At the r2SCAN level, a missing O atom paired with a H interstitial defect (V_{O}–H_{i}) in sinoite (Si2N2O) (charge -1, C1 symmetry, local vibrational mode: the 2nd highest of 2, in a phonon gap) (remark: its lab check passed, but had no case like this) shows a harmonic wavenumber shift on replacing a nearby ¹⁴N with ¹⁵N of -8.9 1/cm.

According to LAK on r²SCAN geometries, an O atom (bonded to 3 In, 1 Ga and 1 Zn; 2.48 Å from the defect) at an O vacancy holding one H (charge +1; as H on metal; the missing O was bonded to 1 In, 1 Ga and 2 Zn; nearest metals Ga at 2.0 Å, Zn at 2.2 Å, Zn at 2.4 Å, In at 3.0 Å and Ga at 3.1 Å) in non-crystalline InGaZnO4 (remark: such values missed their lab check; a learned potential made the glass) has a ¹⁷O QCC (C_Q) of 2.20 MHz.

According to ωB97M-V//ωB97X-D3(BJ), the gas-phase reaction MoO2Br2 + cyclo[NHSiH2NHSiH2] → MoO(cyclo[NSiH2NHSiH2])(OH)Br2 (second reactant: a molecular model of a silazane ring of two Si; surface modeled: silicon nitride) has a κ_Eckart (highest TS, 100 °C) of 3.3, a κ_Eckart (highest TS, 200 °C) of 2, a κ_Eckart (highest TS, 300 °C) of 1.6 and a κ_Eckart (highest TS, 400 °C) of 1.4.

According to rev-vdW-DF2, Al(Me-amd)Cl2 on NiAl(110), mixed Al/Ni termination (Me-amd: N,N'-dimethylacetamidinate) (remark: this method missed its lab check) has an adsorption energy (negative values indicate binding) of -1.55 eV and a ΔEf (vs. Al(s), CH4(g), NH3(g), HCl(g), H2(g)) of -0.60 eV.

According to rev-vdW-DF2//r²SCAN+rVV10, the reaction O-H* + Ru(tmm)(CO)3 → O-Ru(CO)3(tmm·H)* (Ru(tmm)(CO)3 = tricarbonyl(trimethylenemethane)ruthenium) at a full inhibitor layer of butylphosphonic acid (bound by BuPO3H2 + OH* → PC4H10O3* + H2O; 3.3 per nm²), less one molecule per cell, on a-HfO2 slab with 6.7 surface OH per nm² (1.19 nm² cell) (remark: not checked against measurements; a product has no bond to the surface, and might desorb; one patch of a glass that a learned potential made) has an E(adsorbed products) − E(separated reactants) of -0.38 eV.

According to r²SCAN+rVV10, a free-standing (-111) slab of monoclinic (P21/c) Hf0.5Zr0.5O2 with 5 cation layers (Hf and Zr in alternate planes, with 1 HCl taken up on each face per 44 Å² cell) (remark: not checked against measurements) has a ⟨M–OH⟩ bond length for surface OH shared by 2 metal centers of 2.17 Å and an average Bader charge of surface OH bonded to 2 cations of -0.68 e.

At the r²SCAN+rVV10 level, a C atom (in C6H17N3Si; bonded to 3 H and N; C-N 1.47 Å; one of 4 alike) of reacted SiH(NMe2)3 (split into C6H18N3Si (on W) and H (on W)) on W(110) (clean surface) (coverage 0.88 per nm²) (remark: other products may be lower) shows a minimum C–H bond length of 1.08 Å, a longest C-H bond distance of 1.10 Å and a vertical offset Δz from the highest non-H atom of the pre-adsorption surface of 3.1 Å.

According to r2SCAN, wurtzite-type GaN with lanthanum substituted on 8.33% of the cation sites ((0001) film at -3% biaxial strain, one quasi-random Ga44La4N48 cell) (remark: not checked against measurements) has a unit-cell edge length a of 3.159 Å and a c-axis lattice constant of 5.360 Å.

According to r²SCAN+rVV10//rev-vdW-DF2, the SiH3SiH2SiH2* → SiH3SiH2* + SiH2* step on the Si-terminated ZrSi2(021) slab (bulk axes ordered c < a < b) (remark: not checked against measurements) has a ΔEr (each adsorbed species calculated separately) of -0.71 eV.

At the rev-vdW-DF2//r²SCAN+rVV10 level, the reaction Ru(PhEt)(Et-chd) → Ru(PhEt)* + Et-chd (Ru(PhEt)(Et-chd) = (1-ethyl-1,4-cyclohexadiene)(ethylbenzene)ruthenium) on hydroxylated m-ZrO2(-111) slab carrying 4.5 bridging OH per nm² (1.33 nm² cell) (remark: not checked against measurements; a structure isn't fully relaxed) shows an E(adsorbed products) − E(separated reactants) of -0.02 eV, a reaction energy between isolated reactants and isolated products of 0.48 eV, an energy of the separated products relative to the separated reactants, with surface annealing of 0.35 eV and a byproduct desorption energy, E_des of 0.50 eV.

At the ωB97M(2) with measured sublimation enthalpies level, the reaction Mo(N(CH3)2)4(g) + 2 NH3(g) → Mo(s) + 2 CH3NCH2(g) + 4 CH3NH2(g) (remark: the same calculation in ωB97M-V missed its lab check) shows a reaction enthalpy at 298 K of 0.58 eV.

According to rev-vdW-DF2, CH3C(C)CH3(a) → CH3C(C)CH2(a) + H(a) on the Ni(111) facet (remark: this method missed its lab check) has an intrinsic activation energy of the surface step, from the adsorbed reactant of 0.80 eV.

At the HSE06 ΔSCF on r²SCAN+rVV10 geometries level, an N atom (in C3H8HfN; bonded to 2 C and Hf) of the adsorbed product of the step O-H* + (O)2Hf(NEtMe)2* → (O)3Hf(NEtMe)* + HNEtMe (earlier: Hf(NEtMe)4 binds at O-H and loses NEtMe as HNEtMe, then the grafted group loses NEtMe as HNEtMe to another O-H) on hydroxylated α-Al2O3(0001), with 15.3 bridging OH per nm² (coverage 0.73 per nm²) (remark: its lab check passed, but had no case like this; the product may have lower forms) shows a N 1s binding energy (referenced to the vacuum level of the adsorbate-free surface, calibrated to one measured line) of 401.70 eV.

According to HSE06, a Cr-for-Si substitution (Cr_{Si}) in alpha-quartz SiO2 (P3221) (charge -2, spin 2, about C2 symmetry, nucleus: O with 2 Si at 1.60 to 1.61 Å, 3.57 Å from the atom with the most spin, mean of 4 alike) has a ¹⁷O principal hyperfine coupling constant (smallest in magnitude) of -0.19 MHz, an intermediate-magnitude principal value of the ¹⁷O hyperfine tensor of -0.22 MHz, a ¹⁷O HFC principal value Aii (greatest in magnitude) of -1.02 MHz and a core-polarization contribution to the ¹⁷O isotropic hyperfine coupling constant of 0.03 MHz.

According to ωB97X-D3(BJ), the gas-phase abstraction WH2Cp2 + NH2 → WHCp2 + NH3 has a W Hirshfeld charge (first product) of 0.20 e, an interatomic distance R(N-H) of the newly created bond in the second product of 1.01 Å, a N–H Mayer bond order in the second product (new bond) of 1.00 and a net charge on N in the second product from Hirshfeld population analysis of -0.33 e.

According to r2SCAN, the recoil ejection of Cu from the surface of bare Cu(111) (kick along the outward normal to the Cu atom, which has 9 Cu-Cu bonds to the surface and is outermost, 0.66 nm² cell at 0 K) (remark: this method missed its lab check on differences between elements' cohesive energies) has a rigid dissociation energy for loss of neutral Cu (no atoms relaxed) of 4.69 eV.